First-principles data

r2SCAN gives Fe_Pt (next to 8 Co and 4 Pt) in Co4Pt5 (space group No. 139) (sublattice concentration 1/15) a DOS near E_F (about ±0.4 eV) of 0.826 states/eV per atom, a spin polarisation in the vicinity of the Fermi level of -61.62 %, a total spin moment per cell of 32.04 μB and a maximum local spin moment of 3.308 μB.
r2SCAN+rVV10 gives the (010) surface of PtNiCu3 (space group Imm2) (5.3 Å film) a specific surface energy of 2.2 J/m2.